TASK gives Bi1 Cl6 Cs1 Mn1 [P312] a total magnetic moment per atom of 0.56 μB per atom.
r²SCAN+rVV10 predicts that C1 Co1 La2 Pt1 [P4/mmm] has a density of states within about 0.2 eV of the Fermi energy of 0.483 states/eV per atom.
DFT-PBEsol gives MgLi2SiS4 [I-42m] an elastic constant C13 of 35.12 GPa, an elastic constant C33 of 53.68 GPa, an elastic constant C44 of 22.19 GPa, a median optical transition energy of 7.005 eV, a Hill-averaged Poisson ratio of 0.322 and an isotropic aggregate VP of 5.875 km/s.
DFT-r2SCAN predicts that scheelite-type SrWO4 (-1.5% uniaxial strain parallel to [110]) has an average volume per atom of 14.7 Å3/atom.
PBEsol+DMFT predicts that Ir1 Ni2 W1 [I4/mmm] has a largest long-lived d-shell local moment in the paramagnetic state of 0.076 μ_B, a largest instantaneous d-shell magnetic moment of 1.046 μ_B and a mass enhancement factor of 1.190.
r²SCAN+D3(BJ) predicts that Nb1 S2 [Pa-3] has a density of states within about 0.4 eV of the Fermi energy of 0.895 states/eV per atom, an arithmetic mean of the Voigt and Reuss shear moduli of 38.33 GPa, an E_VRH of 104.7 GPa, an E − E(R3m) of 393.7 meV per atom, a Hill-averaged Poisson ratio of 0.366 and an isotropic aggregate VP of 6.226 km/s.
MACE-MPA-0 (machine-learned potential) gives Ti5Mo6Cu [Immm] a ΔEf of 0.04 eV atom⁻¹.
HISS+SOC gives IFCl2 [P-1] a theoretical smallest direct gap of 3.575 eV and an orientationally averaged effective hole mass (harmonic average) of 3.851 m0.